Simulation summary

Formula	Space group	Functional	Result
Sn₂Ge₃	Imm2	hybrid DFT (HSE06)	mean density of states in a window of roughly ±0.4 eV centred on E_F 0.048 states/eV per atom
TiZr2MoN4	P3m1	MS-B86bl	net magnetization 0.17 μB per atom